First-principles data

NbSiC$_{2}$ (R3m, rhombohedral), (11$\bar{2}$0) slab, film 6.4 angstroms in thickness / DFT-PBE (remark: doubtful: it includes the strain energy of another functional's geometry) / surface energy: 1.71 J m⁻²
TiIrO$_{4}$ (Cmmm, orthorhombic), (100) slab, film 12.7 angstroms in thickness / r2SCAN+D3(BJ)-ATM / surface energy: 1.65 J m⁻²
CuCrF4 (Cmmm), (100) surface, 13.5 Å film / DFT-PBEsol / surface energy: 1.06 J m⁻²
GaAlN$_{2}$ (P3m1, trigonal), (11$\bar{2}$0) slab, film 9.4 angstroms in thickness / DFT-PBE (remark: doubtful: it includes the strain energy of another functional's geometry) / surface energy: 2.00 J m⁻²
K2AgTaS4 (Fddd), (010) surface, 16.9 Å film / DFT (LDA) (remark: doubtful: it includes the strain energy of another functional's geometry) / surface energy: 0.27 J m⁻²
PbCdS2 (R-3m), (10-10) surface, 5.8 Å film / DFT-PBEsol / surface energy: 0.52 J m⁻²
NaAlSSe (R3m), (11-20) surface, 5.4 Å film / PET-OMAD-S (machine-learned potential) / surface energy: 0.56 J m⁻²
Ru$_{2}$Ni$_{2}$Cu (C2/m, monoclinic), (001) slab, film 5.4 angstroms in thickness / DFT-PBE (remark: doubtful: it includes the strain energy of another functional's geometry) / surface energy: 3.14 J m⁻²
thorium oxyselenide (P4/nmm, tetragonal), (100) slab, film 10.0 angstroms in thickness / DFT (LDA) (remark: doubtful: it includes the strain energy of another functional's geometry) / surface energy: 1.31 J m⁻²
PtTe (R-3m), (11-20) surface, 7.9 Å film / WC (remark: doubtful: it includes the strain energy of another functional's geometry) / surface energy: 0.97 J m⁻²
Pt$_{3}$Se$_{2}$Te$_{4}$ (Cm, monoclinic), (010) slab, film 4.0 angstroms in thickness / DFT-PBE / surface energy: 0.34 J m⁻²
CoAu (P4/mmm, tetragonal), (110) slab, film 9.8 angstroms in thickness / WC (remark: doubtful: it includes the strain energy of another functional's geometry) / surface energy: 1.68 J m⁻²
InGaAsSb (R3m, rhombohedral), (11$\bar{2}$0) slab, film 8.8 angstroms in thickness / DFT-PBE / surface energy: 0.28 J m⁻²
ScCu$_{2}$GaO$_{4}$ (P$\bar{3}$m1, trigonal), (11$\bar{2}$0) slab, film 4.6 angstroms in thickness / r2SCAN+D3(BJ) / surface energy: 1.40 J m⁻²
ScGaN$_{2}$ (P3m1, trigonal), (11$\bar{2}$0) slab, film 10.1 angstroms in thickness / PW91 (remark: doubtful: it includes the strain energy of another functional's geometry) / surface energy: 1.53 J m⁻²
MgHgSeTe (R3m, rhombohedral), (11$\bar{2}$0) slab, film 4.4 angstroms in thickness / DFT-r2SCAN / surface energy: 0.24 J m⁻²